Computed values

| Formula | Symmetry | System | Method | Remark | Result |
|---|---|---|---|---|---|
| gas-phase dissociative ionization e⁻ + Rh(CO)(PMe3) → Rh(CO) + PMe3⁺ + 2 e⁻ | - | - | r2SCAN-D4//ωB97X-D3(BJ) | not checked against measurements | thermodynamic threshold (T = 0 K) 9.43 eV |
| HfSiO4 | I41/amd | vacancy of O next to interstitial H, charge 0, spin 1/2, about Cs symmetry, nucleus: Si with 1 H at 1.47 Å and 3 O at 1.62 Å, 3.18 Å from the atom with the most spin | PBEsol on HSE06 geometries | this charge is never the stable one; the isotropic part lacks core polarization | A$_{iso}$(²⁹Si) -330 MHz; ²⁹Si dipolar hyperfine coupling T (A∥ = a$_{iso}$ + 2T) -9.15 MHz |
| gaseous TiCpH2⁺ | - | triplet, rearranged, cation of: (cyclopentadienyl)dihydridotitanium | ωB97X-D3(BJ) | - | Ti partial atomic charge (Hirshfeld) 0.65 e; spin population (Hirshfeld) of the titanium atom 1.82 |
| m-HfO$_{2}$ | - | O vacancy complexed with a Hf vacancy (V$_\text{O}$–V$_\text{Hf}$), charge -1, spin 1/2, on the O site with 3 Hf at a mean 2.08 Å, about C1 symmetry, nucleus: Hf with 7 O at 2.05 to 2.23 Å, 2.19 Å from the atom with the most spin | PBEsol on HSE06 geometries | this charge is never the stable one | integrated spin magnetization in the atom's Voronoi volume -0.011 electrons |
| S at the Ir(111)/TaN(0001) coincidence interface with Ta-terminated WC-type TaN | - | solute coverage 1 atom per 1.02 nm², 16:13 coincidence cell, 13.9° rotation, TaN strained 2.7% and 2.7% | r2SCAN | this method missed its lab check; an idealized interface, with no sites tried inside the TaN; the host has moments that may be an artifact; the conductor would break within itself first | change in ideal work of separation per segregant atom, Rice-Wang thermodynamic model, segregant on the TaN fracture surface (negative if embrittling) -5.62 eV; solute effect on work of separation, ΔW$_{sep}$ per unit area, solute on the TaN cleavage surface -0.88 J/m² |
| amorphous SiO$_{2}$ surface bearing 4.1 OH groups per nm² | - | bis(ethylbenzene)molybdenum adsorbed on a full inhibitor layer of bis(dimethylamino)dimethylsilane (bound by SiMe2(NMe2)2 + H* → SiC4H12N* + C2H7N; 2.1 per nm²), less one molecule per cell,, in-plane cell area 1.45 nm² | transition-state theory on rev-vdW-DF2//r2SCAN+rVV10 | not checked against measurements; one patch of a glass that a learned potential made; the reference layer relaxed to a lower form; the slab has a lower form; with estimated vibrations | Arrhenius E$_{des}$ for intact molecular desorption at 250 °C 0.74 eV; lg(k$_{des}$/s⁻¹), molecular desorption, T = 150 °C 9.6; lg(k$_{des}$/s⁻¹), molecular desorption, T = 250 °C 11.3; lg(k$_{des}$/s⁻¹), molecular desorption, T = 350 °C 12.5 |
| clean Ta(110) single-crystal surface | - | ordered monolayer of the phosphonic acid C18H39O3P (R-PO(OH)2 → RPO3H* + ½ H2, R = octadecyl), coverage 3.72 molecules nm⁻², 2 per surface cell | optB88-vdW on rev-vdW-DF2 geometries | not checked against measurements; noisy by about 0.05 eV | WF of the uncoated surface 4.99 eV |
| an O vacancy near the interface of amorphous Al2O3 on amorphous InGa3Zn2O8 | - | 4.9 Å into the amorphous InGa3Zn2O8 from interface 1, at a site bonded to 1 Ga + 1 In + 1 Zn | TASK | one site in one model; the glass itself may hold the carrier; a lower structure may be missing; the same calculation in HSE06 missed its lab check | thermodynamic charge-state transition energy (+2/0) measured from the valence band top of amorphous InGa$_{3}$Zn$_{2}$O$_{8}$ 2.02 eV |